Crystal & Method & Remark & log10 of the upper limit to the high-pressure-limit rate constant (s⁻¹) at 200 °C & log10 of the upper limit to the high-pressure-limit rate constant (s⁻¹) at 300 °C & log10 of the upper limit to the high-pressure-limit rate constant (s⁻¹) at 400 °C \\
\hline
the gas-phase reaction AsCl2(SMe) → AsCl2 + SMe & a collision-limit estimate on r2SCAN-D4//PBE0-D3(BJ) & not checked against measurements & -7.2 & -2.7 & 0.5 \\
gas-phase reaction Ir(C5Me5)(CO)2 → Ir(C5Me5)(CO) + CO & a collision-limit estimate on r2SCAN-D4//PBE0-D3(BJ) & not checked against measurements; a ground state's spin is unsure & -12.7 & -7.1 & -3.2 \\
gas-phase reaction GaMe2(OEt) → GaMe(OEt) + Me & a collision-limit estimate on ωB97M-V//PBE0-D3(BJ) & not checked against measurements & -16.2 & -10.1 & -5.9 \\
gas-phase reaction Al(allyl)Cl2 → AlCl2 + allyl & a collision-limit estimate on ωB97M(2)//PBE0-D3(BJ) & not checked against measurements & -12.6 & -7.1 & -3.3 \\